First-principles data

B2Al3As4Sb (space group Cm) / PBEsol / average distance from the B site to its 4 nearest neighbors: 2.232 Å
B3SbP2 (space group Cc) / PBE / average distance from the B site to its 4 nearest neighbors: 2.077 Å
In4BAlAs5P (space group Cm) / PBE / average distance from the B site to its 4 nearest neighbors: 2.247 Å
In4B2P5As (space group Pm) / PBE / average distance from the B site to its 4 nearest neighbors: 2.114 Å
B3AlP2As2 (space group Cm) / PBEsol / average distance from the B site to its 4 nearest neighbors: 2.059 Å
InB5N6 (space group Cm) / r2SCAN / average distance from the B site to its 4 nearest neighbors: 1.669 Å
YBAlN3 (space group P21) / PBE / average distance from the B site to its 4 nearest neighbors: 1.615 Å
BAl3N4 (space group Cm) / r2SCAN / average distance from the B site to its 4 nearest neighbors: 1.697 Å
InB3Sb4 (space group Pm) / PBE / average distance from the B site to its 4 nearest neighbors: 2.356 Å
B6AsSb5 (space group Cm) / PBEsol / average distance from the B site to its 4 nearest neighbors: 2.236 Å
ScB4Al3N8 (space group Pm) / r2SCAN / average distance from the B site to its 4 nearest neighbors: 1.672 Å
InBAlN3 (space group Cm) / PBE / average distance from the B site to its 4 nearest neighbors: 1.773 Å
Ga2BP3 (space group Cc) / LDA / average distance from the B site to its 4 nearest neighbors: 1.990 Å
BAl3As4 (space group Pm) / PBE / average distance from the B site to its 4 nearest neighbors: 2.200 Å